First-principles data

formula	symmetry	method	result	measured
Sr₂FeNbO₆	#123	HSE	theoretical Eg 3.08 eV	Sr2FeNbO6 (cubic double perovskite, Fm-3m): band gap = 2.06 eV
SrAg₂F₆	#11	r²SCAN	effective electron mass in the b direction 6.0 mₑ; electron effective mass along a 11 mₑ	-
HfNb2Pd9	I4/mmm	r²SCAN	enthalpy of formation -0.57 eV atom⁻¹	-
Fe₇Sb₁₀O₁₈Cl₈	#2	r2SCAN+U+rVV10	average Bader volume of Fe 10.5 Å³; average Bader volume of Sb 21.2 Å³; average Bader volume of O 13.7 Å³; average Bader volume of Cl 28.4 Å³	-
Y₄PSe₂	#166	r2SCAN+rVV10	⟨q_Bader⟩(Y) 1.28 e; ⟨q_Bader⟩(P) -2.03 e; ⟨q_Bader⟩(Se) -1.55 e	-
Mg₂ZrCo	#99	r²SCAN	zirconium 4d occupation number per atom 3.4; occupied Zr 4d band center relative to the Fermi level -1.83 eV; cobalt 3d occupation number per atom 7.9; occupied Co 3d band center relative to the Fermi level -2.20 eV	-
CaCu₂GaAl	#129	r²SCAN	bare conduction-electron plasma energy Ep 6.14 eV; unscreened plasma energy (minimum over polarisation directions) 5.03 eV; energy of the lowest plasmon mode 12.89 eV; −ε′/ε″ (633 nm) 1.3; solar absorptance αs (opaque) 23 %; VLT (10 nm film) 32 %	-
K₂AcSbTe₄	#10	r2SCAN+rVV10	enthalpy of formation -1.16 eV atom⁻¹	-
ordered Sr₀.₅Ca₁.₅Ge	#26	r²SCAN	elastic constant C44 21.8 GPa; elastic constant C55 31.6 GPa; elastic constant C66 22.9 GPa	-
Hf₃Mn₂Fe₇	#166	r²SCAN	modulus of rigidity 80.4 GPa; modulus of elasticity in tension 201 GPa; Poisson ratio 0.25; mass density 10.1 g cm⁻³; bulk modulus 133 GPa; universal anisotropy index A^U 0.21	-
Zr2Pt2Zn	P4/mbm	r²SCAN	electronic density of states at the Fermi level N(EF) 0.60 per eV per atom	-
K8As2Se	Immm	r2SCAN+rVV10	⟨q_Bader⟩(K) 0.71 e; ⟨q_Bader⟩(As) -2.07 e; ⟨q_Bader⟩(Se) -1.58 e	-